DFT results

PdSnSeS2 (#12) was studied in LDA (remark: doubtful: it includes the strain energy of another functional's geometry), where its excess enthalpy over a mechanical mixture of C2/m PdSnSe3 and C2/m PdSnS3 equals -0.456 meV/atom.